Computed values

formula	space group	case	expt.	method	remark	result
Li3P7	P2_12_12_1	Se atom occupying a P lattice site, site 4a at 0.03 0.93 0.23, in the growth that favours it most	-	r2SCAN with HSE06 band edges	-	formation energy ΔEf with the Fermi level at the center of the bandgap 2.15 eV
(100) TaNbMn2 surface	P4/mmm	2 Mn termination above TaNb and, on the other side, TaNb termination above 2 Mn	-	r²SCAN	-	average surface energy 3.76 J m-2; mean tensile surface stress averaged over in-plane directions 2.5 N/m
(110) Y2MnSe4 surface	Fd-3m	half a layer of YSe2 termination above YMnSe2	-	r2SCAN+rVV10	-	sphere-integrated magnetic moment of the topmost manganese atoms 4.29 μB
wurtzite GaN	-	O atom occupying a N lattice site, in the growth that favours it most	-	r2SCAN with HSE06 band edges	further charges may be stable	formation energy ΔEf with the Fermi level at the center of the bandgap -0.25 eV
(011) U3Ni4Si4 surface	Immm	half a layer of U termination above Ni and Si	-	r²SCAN	-	E_surf 1.8 J m-2
Bi3In5S12	C2/m	In on the Bi site, site 4i at 0.45 0 0.29, in the growth that favours it most	-	r2SCAN with HSE06 band edges	further charges may be stable	energy of formation for net charge 0 with the electron chemical potential at the VBM 0.60 eV; energy of formation for net charge -1 with the electron chemical potential at the VBM 2.36 eV; energy of formation for net charge -2 with the electron chemical potential at the VBM 4.01 eV
CsBrF	I4/mmm	(001) surface, ending in F over Cs	-	r2SCAN+rVV10	-	E_surf 0.2 J m-2
(110) Cd3BeSe4 surface	P-43m	Se termination above 2 Cd and, on the other side, CdBeSe2 termination above Se	-	r2SCAN+rVV10	-	average surface energy 0.49 J m-2; mean tensile surface stress averaged over in-plane directions 0.3 N/m
(20-1) Ba2Nb6O15(TeO3)2 surface	C2/m	half a layer of O termination above O, from the bulk band edges	-	r²SCAN	-	electron affinity (EA) 5.0 eV
(11-21) apatite-type Ba2La3Si3O12F surface	-	F (out of LaOF) termination above half a layer of Ba2La4, O, O, 2 O, O, LaO (out of LaOF) and SiO2, from the bulk band edges	-	HSE	-	ionisation energy 6.0 eV
zinc-blende ZnTe	-	O(i) diffusion, neutral charge state	-	r²SCAN	-	migration barrier in all three dimensions 0.88 eV
(001) MgZn3S4 surface	Pm	ZnS termination above ZnS and MgS, from the bulk band edges	-	r²SCAN	-	ionisation energy 6.5 eV
YRhIr	Imma	(001) surface, ending in half a plane of Rh over Y	-	r²SCAN	-	displacement of surface rhodium atoms away from the middle of the slab -0.17 Å
AlB2-type TiB2	P6/mmm	dilute Sb dopant	-	r²SCAN	it replaces Ti; with a chemical potential of -3.35 eV for the replaced atom	ΔH_sol (elemental solute reference) 6.18 eV
AlTaO4	C2/m	-	AlTaO4 (alumotantite, Pbcn): density = 7.47 g/cm³	r²SCAN	-	convex hull distance ΔE_hull 7 meV per atom; cohesive energy Ec 7.02 eV per atom; ρ 6.41 g cm⁻³; heat of formation with spin-orbit effects included -3.199 eV per atom
(100) InO surface	I4/mmm	InO termination above InO	-	r²SCAN	-	mean in-plane tensile surface stress 1.2 N/m
Cu2CdGeTeS3	Cm	Sb atom occupying a Ge lattice site	-	r2SCAN with HSE06 band edges	-	photoluminescence linewidth at room temperature for recombination of a valence-band hole with the defect in charge state 0 0.24 eV
BaZnMnF6	P312	(10-10) surface, ending in 2 F over Mn and, on the other side, ending in 2 F over Zn	-	r2SCAN+U	-	average surface energy 0.63 J m-2; mean tensile surface stress averaged over in-plane directions 0.2 N/m
(11-20) Cu2GaAlO4 surface	P-3m1	Cu2GaAlO4 termination above Cu2GaAlO4, from the bulk band edges	-	HSE	-	ionisation energy 5.5 eV
K2CdO2	Pbcn	interstitial O	-	r2SCAN with HSE06 band edges	-	number of unpaired electrons (q = 0) 0.00; number of unpaired electrons (q = -1) 1; number of unpaired electrons (q = -2) 0.00
baddeleyite (ZrO2)	-	complex of a N atom occupying an O lattice site and an O vacancy defect	-	HSE	N_O–v_O(+6) may not be converged	E_bind ((N(O)-Vac(O))•••••• from N(O)•••• + Vac(O)••, positive = bound) -0.69 eV
MgZn2Se3	Cc	F atom occupying a Se lattice site, site 4a at 0.37 0.41 0.12, in the growth that favours it most	-	r2SCAN with HSE06 band edges	-	formation energy ΔEf with the Fermi level at the center of the bandgap 1.15 eV
SrMo0.75Ge0.25O3	P4/mmm	substitutionally disordered alloy	-	r2SCAN+U	-	enthalpy of mixing -14.5 meV per atom; symmetric Margules parameter W -0.386 eV per shared site; net spin magnetic moment per atom 0.00 μB per atom; ρ 6.03 g cm⁻³; excess volume relative to Vegard's law 0.2 %
SrEr2O4	Pnma	(100) surface, ending in half a plane of Sr over O, from the bulk band edges	-	HSE	4f levels left out	ionisation energy 4.4 eV